Computed values

MgCu2GeSe4 (I-42m, #121), (100)-oriented surface, 14.3 Å film | LDA (remark: doubtful: it includes the strain energy of another functional's geometry) | surface energy: 0.88 J/m2
YGaF6 (Fm-3m) | PBEsol | G_VRH: 39.27 GPa | Young's modulus (Voigt–Reuss–Hill average): 103.5 GPa | elastic tensor component C11: 238.0 GPa | elastic tensor component C12: 22.97 GPa | elastic tensor component C44: 16.85 GPa
MoN (P6_3/mmc, #194), Zr replacing Mo (site 1 of 2), 1 in 36 | r2SCAN | average DOS within approximately ±0.4 eV of the Fermi level: 0.383 states/eV per atom
CaMgS2 (Cmcm, #63), (001)-oriented surface, 16.4 Å film | rev-vdW-DF2 | conduction band minimum below the vacuum level: 2.43 eV
BaAgZn2 (R3m), (11-20) surface, 6.7 Å film | PBEsol | average DOS within approximately ±0.2 eV of the Fermi level: 0.487 states/eV per atom
HfPt4S2Se8 (P-3m1, #164), neutral Se vacancy (site 4 of 4), 45-atom cell, from the pure elements | r²SCAN+D3(BJ) | formation enthalpy: 2.01 eV
ordered Na0.5Li0.5O (P6_3/mmc, #194) | HSE06 | conduction-band effective mass: 0.56 m_e
RuPdGa2, (110)-oriented film, about 9 Å thick | v2-sregTM | E_vac − E_F: 4.83 eV
Li4HfTi3Rh4Pb4 (P-43m, #215) | EV93 (remark: doubtful) | average ε_∞: 21.85 | mean long-wavelength refractive index: 4.674
Hf2Cr3Ir (P63/mmc), neutral Hf vacancy, 36-atom cell | PBEsol | average DOS within approximately ±0.4 eV of the Fermi level: 0.962 states/eV per atom
Rb4Li4SeSTe2 (I4mm, #107) | PET-OMat-S (machine-learned potential) | G_VRH: 12.13 GPa | Young's modulus (Voigt–Reuss–Hill average): 29.99 GPa | maximum phonon frequency at Γ (simulation cell): 355.8 cm^-1 | mixing energy relative to Rb2Li2SeTe and Rb2Li2STe in the P4mm structure: -0.625 meV/atom | VRH Poisson's ratio: 0.236 | longitudinal sound velocity v_l (polycrystalline): 3.181 km/s
Sr3CaSc2Ag8Ge6 (Fmm2, #42) | HSE06 | computed bandgap energy: 0.00 eV
SmCu2Sn2 (P4/nmm, #129) | PBEsol | magnetic moment: 1.17 μB per atom
K2TlFeO4 (I-4) | LDA+U (remark: not the ground state) | largest local magnetic moment (spin contribution): 4.086 Bohr magnetons
HfTiTa2Ge2 (I4mm), (100) surface, 5.7 Å film | mBEEF (remark: doubtful: it includes the strain energy of another functional's geometry) | surface energy: 2.36 J/m2
Ru2Pt2NiAl5 (P4/mmm, #123), neutral Al antisite on the Pt site, 40-atom cell, from the pure elements | r²SCAN-L (remark: doubtful: it includes the strain energy of another functional's geometry) | formation enthalpy: 1.78 eV